DFT results

Ta3NbN4O4 [Cm], +3% (001) biaxial strain | vdW-DF-C09 | energy relative to the unstrained cell: 34.01 meV/atom | mean in-plane stress, positive in tension: 12.95 GPa
SnGe2SiO8 [Immm], uniaxial strain ∥ [001]: +4.5% | SevenNet-0 (machine-learned potential) | energy relative to the unstrained cell: 18.09 meV/atom | uniaxial stress, positive in tension: 12.05 GPa